Calculated properties

DFT-PBEsol run on Hf1 Pd3 [No. 221] finished: electronic density of states near the Fermi level (within about 0.2 eV) = 0.229 states/eV per atom, average Fermi velocity = 3.071 10⁵ m/s
DFT-r2SCAN run on SnO2 [Pbca] finished: formation energy = -1.73 eV/atom; vs expt.: SnO2 (P42/mnm): formation enthalpy = -138 kcal/mol (298 K)
HSE06+D3(BJ) run on Pt3TeSSe4 [Cm] finished: electronic density of states near the Fermi level (within about 0.4 eV) = 0.147 states/eV per atom
DD-r2SCANH run on Ag1 F6 Ge1 Tl1 [No. 149], -4.5% biaxial strain in the (0001) plane, other dimensions held finished: theoretical Eg = 7.14 eV
r2SCAN-L run on SiSn [Cm] finished: electronic density of states near the Fermi level (within about 0.2 eV) = 0.408 states/eV per atom
PET-OMat-S (machine-learned potential) run on Pb2 S1 Se1 Sn2 Te2 [No. 10] finished: atomic volume = 30.8 Å³ per atom
DFT-r2SCAN run on Al1 As2 B1 [No. 115], -3% biaxial strain in the (100) plane finished: energy difference ΔE with respect to the unstrained lattice = 24.98 meV per atom, average in-plane stress (σxx + σyy)/2 (tensile > 0) = -7.585 GPa
DFT-r2SCAN run on Ag2HgSnS2Se2 [Fmm2], +1.2% biaxial strain in the (001) plane finished: atomic volume = 26.6 Å³ per atom
DFT-PBEsol run on Cu2 Ta1 [No. 191] finished: frequency of the lowest Γ-point optical mode (negative values denote imaginary frequencies) = 101.5 cm⁻¹, phonon-limited in-plane resistivity ρab at room temperature = 38.61 μΩ cm, phonon-limited electrical resistivity ρc at room temperature = 4.688 μΩ cm, λep = 0.245, electron mean free path λ (300 K) = 11.59 nm
DFT-r2SCAN run on SrCu2O2 [I41/amd], +1.5% biaxial strain in the (001) plane finished: lattice strain perpendicular to the (001) planes = -1.007 %
r2SCAN+D3(BJ) run on F6 N1 O2 V1 [No. 65], at 3 GPa (remark: without LO-TO splitting) finished: highest phonon wavenumber at q = 0 (without LO–TO splitting) = 2461 cm⁻¹
MS-PBEl run on SrZnO2 [P4/mmm] finished: electronic density of states near the Fermi level (within about 0.2 eV) = 0.071 states/eV per atom